Simulation summary

Within SevenNet-l3i5+D3(BJ) (machine-learned potential), ScBi4SbTe9 (space group Cm) is found to have an isotropic shear modulus μ (Hill approximation) of 15.95 GPa, a modulus of elasticity (Hill average) of 41.54 GPa and a Hill-averaged Poisson ratio of 0.302.
Within LDA, BiCa<sub>2</sub>O<sub>4</sub> (space group Fd-3m, #227) is found to have an average DOS within approximately ±0.4 eV of the Fermi level of 0.341 states/eV per atom.
Within HSE06, Au<sub>2</sub>Ga<sub>2</sub>MgSr (space group P-3m1, #164) is found to have a computed electronic band gap of 0.0 eV.
Within r2SCAN, a selenium-on-chlorine substitution (site 1 of 6) in Cl<sub>3</sub>KTc (space group Cc, #9) (1 out of 24) is found to have a lattice parameter a of 8.430 Å, a lattice parameter b of 14.09 Å, a c-axis length of 8.751 Å, an average of the 2 shortest interatomic distances from the doping site of 2.440 Å and an atomic volume change ΔΩ/Ω<sub>0</sub> of 0.433 %.
The (110) surface of In2PSb (space group I-42d) (4.4 Å film) was studied in r2SCAN, where its γ<sub>surf</sub> equals 0.4 J/m².
Within HSE06, a neutral gadolinium vacancy defect (site 2 of 2) in Gd<sub>2</sub>O<sub>4</sub>Zn (space group C2/m, #12) (28-atom supercell) (remark: doubtful) is found to have a total spin moment per cell of 46 μB and a largest single-site spin moment (m<sub>max</sub>) of 6.916 μB.
A molybdenum-on-tungsten substitution (site 1 of 2) in Mn<sub>3</sub>O<sub>6</sub>W (space group R-3, #148) (1 out of 4) was studied in PBEsol (remark: not the ground state), where its total spin moment per cell equals 60 μB, its largest single-site spin moment (m<sub>max</sub>) equals 4.337 μB and its median energy of optical excitations equals 1.273 eV.
Within r²SCAN+SOC, MoTiZn<sub>2</sub>Zr<sub>2</sub> (space group Cmmm, #65) is found to have an average DOS within approximately ±0.4 eV of the Fermi level of 0.805 states/eV per atom and an energy relative to the composition-weighted average of Ti<sub>3</sub>MoZn<sub>2</sub> and Zr<sub>3</sub>MoZn<sub>2</sub> in their Cmmm forms of -1.966 meV/atom.
The (1 1 0) surface of N<sub>5</sub>Nb<sub>3</sub>Ti<sub>2</sub> (space group I4/mmm, #139) (8.6-Å-thick slab) was studied in LDA, where its vacuum work function equals 3.2 eV.
Within r²SCAN+SOC, a lithium-on-gold substitution in Au<sub>2</sub>Nb (space group P6/mmm, #191) (1 out of 18) (remark: doubtful: it includes the strain energy of another functional's geometry) is found to have a substitution energy E<sub>sub</sub> of -0.2 eV.
Within r2SCAN, a neutral zirconium vacancy defect (site 3 of 8) in As<sub>4</sub>Zr<sub>7</sub> (space group P-1, #2) (44-atom supercell) is found to have an average DOS within approximately ±0.4 eV of the Fermi level of 0.629 states/eV per atom.
Mn<sub>2</sub>O<sub>6</sub>Zn (space group P-31m, #162) was studied in PBEsol, where its lattice parameter a equals 4.784 Å, its c-axis length equals 4.310 Å, its mass per unit volume equals 5.272 g cm⁻³, its mean nearest-neighbour (NN) spacing equals 1.862 Å and its shortest nearest-neighbor distance equals 1.836 Å.
Within r2SCAN, a titanium-on-calcium substitution in PbCl2-type CaF<sub>2</sub> (1 out of 8) is found to have a total spin moment per cell of 2 μB and a largest single-site spin moment (m<sub>max</sub>) of 1.698 μB.
Within PBEsol, a (10-10) film of CoGeNi (roughly 11 angstroms thick, using the ordered phase's crystallographic axes, outermost cobalt atoms replaced by ruthenium) is found to have a magnetization M of 0.1 μB/atom.
A neutral indium vacancy defect in Al<sub>2</sub>Ga<sub>2</sub>InN<sub>5</sub> (space group I4mm, #107) (50-atom supercell) was studied in r2SCAN, where its average nearest-neighbor outward relaxation at the defect site equals 0.065 Å and its largest host-atom relaxation distance equals 0.106 Å.
Within r²SCAN+D3(BJ), Al<sub>3</sub>InSe<sub>4</sub> (space group Cm, #8) is found to have a compression modulus of 29 GPa.